DFT results

Q: What does r²SCAN+rVV10 give for Hg$_{2}$Ca$_{3}$Se$_{5}$ (I-4m2)?
A: The ΔE$_{f}$ is -1.27 eV per atom.

Q: What does r²SCAN+rVV10 give for Sr$_{2}$O$_{2}$F$_{2}$ (C2/m)?
A: The ΔE$_{f}$ is -3.20 eV per atom.

Q: What does r²SCAN+rVV10 give for V$_{3}$Sb$_{4}$ (C2/m)?
A: The ΔE$_{f}$ is -0.12 eV per atom.

Q: What does r²SCAN+rVV10 give for ZrMgO$_{3}$ (R3c)?
A: The ΔE$_{f}$ is -3.44 eV per atom.

Task: estimate the r²SCAN+rVV10 result for CrMgLuS$_{4}$ (Imma).
Answer: ΔE$_{f}$ -1.66 eV per atom

Q: What does HSEsol give for PbGe$_{26}$Te$_{27}$ (Fm-3m)?
A: The ΔE$_{f}$ is -0.06 eV per atom.

Task: estimate the DFT (r2SCAN) result for Ni$_{2}$Mg$_{5}$La (Immm).
Answer: ΔE$_{f}$ -0.12 eV per atom

Task: estimate the r²SCAN+rVV10 result for GaInZn$_{2}$O$_{5}$ (P6$_{3}$/mmc).
Answer: ΔE$_{f}$ -1.87 eV per atom

Task: estimate the DFT (r2SCAN) result for Cu2B2Te3Se (C2).
Answer: ΔE$_{f}$ 0.04 eV per atom

Task: estimate the DFT (r2SCAN) result for FeCoGe4 (I422, No. 97).
Answer: ΔE$_{f}$ 0.12 eV per atom

Q: What does DFT (r2SCAN) give for AgY$_{4}$S$_{2}$ (I4/mmm)?
A: The ΔE$_{f}$ is -1.35 eV per atom.

Task: estimate the r²SCAN+U result for Sr$_{8}$O$_{9}$ (Immm) (treated as non-magnetic).
Answer: ΔE$_{f}$ -2.85 eV per atom